Calculated properties

crystal	case	theory	m_Co, magnetic moment of the Co solute [μB]
RuAl (CsCl-type) Σ9[11̄0](221) STGB with Co on Ru sites	1.25 at/nm² of solute	DFT (PBEsol)	1.10